Calculated properties

* tetragonal RhCu2In intermetallic [P4/mmm, No. 123], ε_[001] = +2.4%, uniaxial: DFT (r2SCAN) lowest zone-center optical phonon frequency (negative if imaginary) 115.8 cm-1
* Ba2RuGaO6 [Fm-3m]: DFT (r2SCAN) (remark: not the ground state) lowest zone-center optical phonon frequency (negative if imaginary) 134.2 cm-1
* tetragonal strontium lead nitride SrPbN2 [I-42d, No. 122]: DFT-LDA CBM effective mass 0.18 m_e
* monoclinic zirconium molybdenum sulfide ZrMoS4 [Cm, No. 8]: HSE06+D3(BJ) average volume per atom 18.4 A^3/atom
* trigonal yttrium scandium gold germanide YScAu2Ge2 [P3m1, No. 156]: PET-OMat-S (machine-learned potential) polycrystalline shear modulus in the Voigt-Reuss-Hill approximation 45.27 GPa, VRH Young's modulus 117.1 GPa, elastic constant C11 169.6 GPa, elastic constant C12 93.99 GPa, elastic constant C13 55.70 GPa, elastic constant C33 125.3 GPa
* tetragonal ZrNbGe2Sb2 [P4mm, No. 99], -3% (001) biaxial strain: MACE-MPA-0 (machine-learned potential) (remark: without LO-TO splitting) ω_max(Γ) 253 cm-1
* ZnAlBO4 [I-4], at 8 GPa: PET-MAD-S 1.6 (machine-learned potential) average volume per atom 9.6 A^3/atom
* tetragonal AgH4MoNO4 [I-4, No. 82]: r2SCAN+D3(BJ) lowest zone-center optical phonon frequency (negative if imaginary) -182.6 cm-1
* rhombohedral Sn6SiS2O6 [R3m, No. 160]: rVV10 highest Γ-point phonon frequency of the simulation cell 819.1 cm-1
* epsilon-InSe [P-6m2, No. 187]: PET-MAD-S 1.6 (machine-learned potential) (remark: doubtful: it includes the strain energy of another functional's geometry) total-energy difference E − E_R3m -0.10 meV per atom
* SrCaOTe [P63mc]: DFT (r2SCAN) average volume per atom 28.2 A^3/atom
* Ag2HgPbS2Se2 [Fmm2]: HSE12s average volume per atom 27.3 A^3/atom